Simulation summary

r2SCAN predicts that iron diffusion by exchange with a vacancy in OsAl (Pm-3m) (substitutional on the Os site, paired with V_Os) has a Bader charge of Fe (at the transition state) of -0.34 e, a magnetic moment of Fe (at the transition state) of 2.45 μB, a relaxation volume (at the transition state) of 1.1 Å³, a shortest Fe-Al distance (at the transition state) of 2.49 Å and a shortest Fe-Os distance (at the transition state) of 2.80 Å.